Computed values

r2SCAN gives CaMg3O4 [Cmmm] a formation energy of -2.99 eV per atom.